Calculated properties

[DLPNO-CCSD(T)/CBS//B3LYP-D4 plus ωB97M-V/SMD solvation] Si-N bond-breaking reaction in wet etching of silicon nitride by aqueous F⁻ (cluster model SiH(OH)2-NHSiH3), explicit solvation by 3 further H2O, 1 mol dm⁻³ etchant, by an associative mechanism (remark: this method missed its lab check; the change with temperature is unreliable; ωB97M-V's Si-N barriers are far below those from measured etch rates): per-bond log10 TST rate (rate in s⁻¹) for 1 M etchant at T = 80 °C = 0.9
[r²SCAN-D4/SMD//B3LYP-D4] the aqueous cleavage of the Ge-H bond of Ge(SiH3)F2-H (a cluster model of SiGe) by water, 3 further explicit waters, in pure water, associative path (remark: this method missed its lab check; the change with temperature is unreliable; ωB97M-V's barriers for Ge and SiGe are far above those from measured etch rates): log10 of the pseudo-first-order Eyring rate constant per bond in s⁻¹ at 80 °C in pure water = -1.6, log10 of the pseudo-first-order Eyring rate constant per bond in s⁻¹ at 160 °C in pure water = -0.3
[PBE0-D3(BJ)/SMD//B3LYP-D4] Si–Si bond scission by OH⁻ in water for the silicon model cluster Si(SiH3)(OH)F–SiH3, explicit solvation by 3 further H2O, 1 mol dm⁻³ etchant, by an associative mechanism (remark: this method missed its lab check; the change with temperature is unreliable): per-bond log10 TST rate (rate in s⁻¹) for 1 M etchant at T = 80 °C = 6.2
[PBE0-D3(BJ)/SMD//B3LYP-D4] the aqueous oxidation of the Ge-H bond of GeH(GeH3)2-H (a cluster model of germanium) by H2SO5, 3 further explicit waters, etchant at 1 mol/L, its parts already together, one-step oxidation (remark: this method missed its lab check; the change with temperature is unreliable; B3LYP-D4 and ωB97M-V disagree, so the saddle may be misplaced; ωB97M-V's barriers for Ge and SiGe are far above those from measured etch rates): log10 of the Eyring rate constant per bond (s⁻¹) at 80 °C and 1 M preassociated etchant = -1.9, log10 of the Eyring rate constant per bond (s⁻¹) at 130 °C and 1 M preassociated etchant = -1.2